{"compound": "SiO2 on Si(001) (model 2)", "system": "Si atom (bonded to 4 O at 1.60 to 1.61 Å; 4.0 Å into the amorphous SiO2 from the interface) in a stack", "method": "PBEsol ΔSCF on HSE06 geometries", "remark": "atoms' shifts narrowly missed their lab check; one small model of the interface; the frozen core made Si's shifts 12% too large in test molecules; includes this model's interface dipole", "core-level shift (CLS) of Si 2p from its mean binding energy at interior sites of the silicon layer [eV]": 3.60, "Si 2p binding-energy shift in the initial-state approximation, referenced to the mean line inside the silicon [eV]": 1.26, "electronic relaxation contribution to the Si 2p BE shift from the average over interior atoms of the silicon layer [eV]": 2.34}